Computed values

## (110)-oriented La4PSe3 surface (Cmmm), terminated by 2 Se, with 2 La beneath
r2SCAN+rVV10 results
work function: 5.6 eV

## (0001)-oriented O3Pb2 surface (R-3), Pb-terminated, with 3 O beneath
r²SCAN results
outer atoms move out from slab middle (Pb): -0.04 Å

## Sr6YMn0.5Sc0.5(BO3)6 (P-1), random alloy
HSE results
calculated band gap: 3.0 eV

## S2Sc2Te (Immm), N_Te center, growth conditions most conducive to defect formation
r2SCAN+rVV10 with HSE06 band edges results
formation energy with Fermi level at valence band top (charge 0): 3.23 eV
formation energy with Fermi level at valence band top (charge -1): 3.25 eV

## AlN, Pd_i center, growth conditions most conducive to defect formation
r2SCAN with HSE06 band edges results
formation energy with Fermi level at valence band top (charge +4): 3.08 eV
formation energy with Fermi level at valence band top (charge +3): 3.19 eV
formation energy with Fermi level at valence band top (charge +2): 3.69 eV
formation energy with Fermi level at valence band top (charge +1): 5.21 eV
formation energy with Fermi level at valence band top (charge -1): 12.85 eV
formation energy with Fermi level at valence band top (charge -2): 18.62 eV

## GaN, F_N–In_Ga center
r²SCAN results
binding energy (positive if they attract) (F_N(+2) + In_Ga(0) → F_N–In_Ga(+2)): 0.12 eV
binding energy (positive if they attract) (F_N(0) + In_Ga(0) → F_N–In_Ga(0)): 0.76 eV

## DyFe2SiC (Cmcm), (112) surface, ending in Fe over Si
r²SCAN results
outer atoms move out from slab middle (Fe): -0.14 Å

## RbI, Rb migration by the vacancy mechanism, rock-salt, charge -1
HSE results
migration barrier (one hop, over the shortest distance, 5.23 Å): 0.56 eV

## (010)-oriented wurtzite-derived MoN4Zn3 surface, Zn2N2-terminated, with ZnMoN beneath
r²SCAN results
filled surface states above valence top: 0.17 eV
tensile surface stress averaged over directions: -1.3 N/m

## beta-B2O3 (Cmc21), C on O's site, site 8b at 0.21 0.13 0.35
r2SCAN with HSE06 band edges results
remark: further charges may be stable
unpaired electrons (charge +4): 0.00
unpaired electrons (charge 0): 0.00
unpaired electrons (charge -1): 1
unpaired electrons (charge -2): 0.00

## (11-21)-oriented AuGa5Sc3 surface (P-62m), terminated by 2 Ga, with 2 Sc beneath and, on the other side, AuGa-terminated, with Sc beneath
r²SCAN results
mean surface energy: 1.17 J/m²
mean tensile surface stress averaged over directions: 2.0 N/m

## zinc-blende SiGe (F-43m), vacancy of Ge next to interstitial O, an ordered alloy
HSE results
remark: v_Ge–O_i(-2) can rearrange into a lower defect; the host may rearrange around v_Ge–O_i(-2); v_Ge–O_i can rearrange into a lower defect
net spin moment (charge -2): 0 μB

## Mg2O3Zn (Cmc21), V_Mg center, growth conditions most conducive to defect formation
r2SCAN with HSE06 band edges results
formation energy with Fermi level at valence band top (charge +2): 3.23 eV
formation energy with Fermi level at valence band top (charge +1): 3.97 eV
formation energy with Fermi level at valence band top (charge -1): 5.51 eV
formation energy with Fermi level at valence band top (charge -2): 8.23 eV

## (010)-oriented GaLa4Pd3 surface (Pmm2), La2PdGa-terminated, with La2Pd2 beneath
r²SCAN results
work function: 3.1 eV

## C (Fd-3m), B_C–Si_C center
r²SCAN results
binding energy (positive if they attract) (B_C(-1) + Si_C(0) → B_C–Si_C(-1)): -1.24 eV

## BaGeSiS4 (P21/m), Si on Ge's site, in the growth that favours it most
r2SCAN+rVV10 with HSE06 band edges results
remark: further charges may be stable
formation energy with Fermi level at valence band top (charge +2): -0.69 eV
formation energy with Fermi level at valence band top (charge 0): 1.41 eV